CPb9 (I-4, tetragonal)
functional: LDA
mean density of states in a window of roughly ±0.2 eV centred on EF: 0.581 states/eV per atom